- Ni3PtSi4 [Pm]: DFT-PBE (remark: doubtful: the result may have an error that comes from the set-up or the analysis) average distance from the Si site to its first coordination shell 2.445 angstrom